GGA-PBEsol gives a neutral indium monovacancy (site 5 of 5) in GaIn₅As₃Sb₃ (space group P3m1, #156) (36-atom cell, μi = μi(pure element)) (remark: doubtful) a defect formation enthalpy ΔHf of 1.9 eV.
optB88-vdW predicts that a neutral Se vacancy (site 2 of 5) in TiPt2SSe5 (space group P3m1) (36-atom cell, from the pure elements) (remark: doubtful: it includes the strain energy of another functional's geometry) has a defect formation enthalpy ΔHf of 1.7 eV.
GGA-PBEsol predicts that a neutral yttrium interstitial in Y₃O (space group P6₃22, #182) (Y-rich limit, 24-atom supercell) has a defect formation enthalpy ΔHf of 2.6 eV.
DFT-LDA predicts that a neutral tungsten monovacancy in Cr₄WHf (space group F4̄3m, #216) (24-atom cell, μi = μi(pure element)) has a defect formation enthalpy ΔHf of 4.3 eV.